DFT results

formula; system; method; remark; result
gaseous CrCp(CO)(NO)⁺; doublet, cation of: carbonyl(cyclopentadienyl)(nitrosyl)chromium; PBE0-D3(BJ)//ωB97X-D3(BJ); a ground state's spin is unsure; electronic spin-state splitting E(S=5/2) − E(S=1/2) 0.46 eV
gaseous MnCp(C2Me2)(CO)⁺; doublet, cation of: (2-butyne)(carbonyl)(cyclopentadienyl)manganese; PBE0-D3(BJ)//ωB97X-D3(BJ); a ground state's spin is unsure; "electronic spin-state splitting E(S=5/2) − E(S=1/2) 0.01 eV; change in electronic energy from doublet to quartet -0.02 eV"
gaseous MnCp(CO)2(NCMe)⁺; doublet, cation of: (acetonitrile)dicarbonyl(cyclopentadienyl)manganese; PBE0-D3(BJ)//ωB97X-D3(BJ); -; electronic spin-state splitting E(S=5/2) − E(S=1/2) 0.64 eV